Calculated properties

Ga at the Σ5 (310)[001] symmetric tilt grain boundary in fcc Al, substituting for Al 2.4 Å from the boundary plane, one solute atom per 1.01 nm²
functional: r2SCAN
remark: this method missed its lab check
solute segregation energy, referenced to a substitutional site in bulk Al (negative values favour segregation): -0.11 eV